Computed values

Task: estimate the DFT (LDA) result for gallium bismide [R-3m].
Answer: density 9.334 g/cm³, mean distance to the nearest neighbour 3.158 Å, lattice constant a 3.402 Å, lattice constant c 14.84 Å and shortest distance from Bi to another atom 3.158 Å

Q: What does DFT (PBE) give for Fe2GaB2 [Cmmm]?
A: The density is 7.169 g/cm³, the mean distance to the nearest neighbour is 2.017 Å, the lattice constant a is 2.940 Å, the lattice constant b is 11.07 Å, the lattice constant c is 2.889 Å and the mean distance from the Ga site to its 2 nearest neighbours is 2.306 Å.

In experiments on GeTe (R3m), the density is 6.14 g/cm³.
Q: What does DFT (PBE) give for germanium(II) telluride [P-6m2]?
A: The density is 6.065 g/cm³, the mean distance to the nearest neighbour is 3.037 Å, the lattice constant a is 4.019 Å, the lattice constant c is 3.919 Å and the mean distance from the Ge site to its 6 nearest neighbours is 3.037 Å.

Q: What does DFT (PBE) give for HfW3Si3Ge [Pm]?
A: The density is 11.99 g/cm³, the mean distance to the nearest neighbour is 2.538 Å, the lattice constant a is 4.892 Å, the lattice constant b is 4.207 Å, the lattice constant c is 5.971 Å and the β of the conventional cell is 92.23 °.

Q: What does DFT (PBEsol) give for LaMn3Si2 [P6/mmm]?
A: The density is 6.597 g/cm³, the mean distance to the nearest neighbour is 2.513 Å, the lattice constant a is 5.325 Å, the lattice constant c is 3.689 Å and the mean distance from the Mn site to its 8 nearest neighbours is 2.532 Å.

Q: What does DFT (PBEsol) give for InAl3Sb2As2 [Amm2]?
A: The density is 4.490 g/cm³, the mean distance to the nearest neighbour is 2.559 Å, the lattice constant a is 4.248 Å, the lattice constant b is 8.530 Å, the lattice constant c is 12.03 Å and the mean distance from the In site to its 4 nearest neighbours is 2.693 Å.

Task: estimate the DFT (PBE) result for HfNbN2 [P-6m2].
Answer: density 11.10 g/cm³, mean distance to the nearest neighbour 2.229 Å, lattice constant a 3.050 Å, lattice constant c 5.560 Å and mean distance from the Nb site to its 6 nearest neighbours 2.215 Å

Task: estimate the DFT (PBEsol) result for Pd4GeSn [P-6m2].
Answer: density 10.97 g/cm³, mean distance to the nearest neighbour 2.611 Å, lattice constant a 4.401 Å, lattice constant c 5.567 Å and mean distance from the Sn site to its 3 nearest neighbours 2.541 Å

Task: estimate the DFT (PBEsol) result for Li5ZrNAs2 [P4/mmm].
Answer: density 3.588 g/cm³, mean distance to the nearest neighbour 2.240 Å, lattice constant a 5.606 Å, lattice constant c 4.268 Å and mean distance from the Zr site to its 2 nearest neighbours 2.134 Å

As measured, unstrained Li2O (Fm-3m) has a density of 2010 kg/m³ (298 K, theoretical density).
Task: estimate the DFT (PBEsol) result for antifluorite dilithium oxide (ε_biax = +2.4% in the (110) plane).
Answer: density 1.983 g/cm³, mean distance to the nearest neighbour 1.988 Å, shortest distance from O to its first shell of neighbours 1.988 Å, longest distance from O to its first shell of neighbours 2.033 Å and strain normal to the (110) plane -1.020 %

Task: estimate the DFT (PBE) result for CaPbTi2O6 [Amm2].
Answer: density 5.513 g/cm³, mean distance to the nearest neighbour 1.966 Å, lattice constant a 3.757 Å, lattice constant b 7.600 Å and shortest distance from Pb to another atom 2.378 Å

Task: estimate the DFT (PBE) result for MnFePtCo [P4mm].
Answer: density 11.49 g/cm³, mean distance to the nearest neighbour 2.527 Å, lattice constant a 2.887 Å, lattice constant c 6.328 Å and mean distance from the Co site to its 14 nearest neighbours 2.699 Å

Q: What does DFT (PBEsol) give for FeCoNi [P3m1]?
A: The density is 9.042 g/cm³, the mean distance to the nearest neighbour is 2.456 Å, the lattice constant a is 2.456 Å, the lattice constant c is 6.096 Å and the mean distance from the Ni site to its 12 nearest neighbours is 2.463 Å.

When HfC (Fm-3m) is measured, the density is 12.7 g/cm³ (ceramic, 298 K).
Task: estimate the DFT (PBEsol) result for hafnium(IV) carbide [P63/mmc] (initialized in the wurtzite phase).
Answer: density 10.93 g/cm³, mean distance to the nearest neighbour 2.202 Å, lattice constant a 3.814 Å, lattice constant c 4.596 Å and shortest distance from Hf to another atom 2.202 Å

Task: estimate the DFT (PBEsol) result for PbSiC2 [Pmm2].
Answer: density 7.078 g/cm³, mean distance to the nearest neighbour 1.892 Å, lattice constant a 2.672 Å, lattice constant b 3.117 Å, lattice constant c 7.304 Å and mean distance from the Pb site to its 2 nearest neighbours 2.546 Å

Q: What does DFT (PBE) give for SbGaAlP3 [Imm2]?
A: The density is 3.593 g/cm³, the mean distance to the nearest neighbour is 2.449 Å, the lattice constant a is 3.968 Å, the lattice constant b is 3.980 Å, the lattice constant c is 18.22 Å and the mean distance from the Sb site to its 4 nearest neighbours is 2.733 Å.